Calculated properties

formula  system  functional  remark  result
formation of SiH3SiH2SiH2* and H* from Si3H8* on the Ni/Si-terminated NiSi(111) slab with PF3 preadsorbed at a surface density of 2.6 nm⁻²  1.16 nm² of surface per periodic cell  harmonic transition-state theory on r2SCAN+rVV10//rev-vdW-DF2  the same calculation in rev-vdW-DF2 missed its lab check on clean surfaces' barriers  log10(k_rev/s⁻¹) at 300 °C, per site at unit coverages -0.6
decomposition of SiHCl3* to SiHCl2* + Cl* over silicon-terminated CoSi2(111) with preadsorbed cobalt (5.4 atoms/nm²)  1.12 nm² of surface per periodic cell  harmonic transition-state theory on optB88-vdW//rev-vdW-DF2  the same calculation in rev-vdW-DF2 missed its lab check on clean surfaces' barriers; the program warned about an electronic state; DFT didn't follow the whole path  log10(k_rev/s⁻¹) at 300 °C, per site at unit coverages -2.2; log10 of the reactive uptake coefficient per gas-surface collision at T = 300 °C 0.0
SiCl4(ads) → SiCl3(ads) + Cl(ads) on the Mo(111) surface  -  harmonic transition-state theory on RPBE//rev-vdW-DF2  it probably has a faster way to split; no saddle, as the path falls straight to the products; a reactant or product has no intact minimum; further bonds break past the saddle  log10(k_rev/s⁻¹) at 300 °C, per site at unit coverages -9.6
reaction RhF5* → RhF4* + F* on Si-terminated MnP-type RhSi(011) (axes b < a < c) precovered with 7.6 F per nm²  1.58 nm² of surface per periodic cell  harmonic transition-state theory on optB88-vdW//rev-vdW-DF2  the same calculation in rev-vdW-DF2 missed its lab check on clean surfaces' barriers; the surface itself rearranges; an adsorbed state may be short-lived; the layer rearranges into a higher form than its reference, and a lower one may exist; the search may have missed a lower arrangement of the layer  log10(k_rev/s⁻¹) at 300 °C, per site at unit coverages -17.0